HSE06 hybrid DFT gives Ag2ZnSiS2Te2 (No. 42) a mean atomic volume of 25 Å³/atom.
HSE06 hybrid DFT predicts that AlAsS4 (I-4) has a mean atomic volume of 25 Å³/atom.
PET-OMat-S (machine-learned potential) gives Ti6Co5Ir (Immm) a mean atomic volume of 14 Å³/atom.
r2SCAN meta-GGA predicts that LaCo2SiP (I4mm) has a mean atomic volume of 16 Å³/atom.
r2SCAN meta-GGA predicts that IrNiSi (No. 129) has a mean atomic volume of 12 Å³/atom.
DFT (PBEsol) gives zinc metagermanate (ZnGeO3) (No. 72) a mean atomic volume of 13 Å³/atom.
PET-OMAD-S (machine-learned potential) predicts that K2CaSn2S4 (No. 12) has a mean atomic volume of 30 Å³/atom.
SevenNet-l3i5 (machine-learned potential) predicts that AgCuAuI4 (No. 5) has a mean atomic volume of 36 Å³/atom.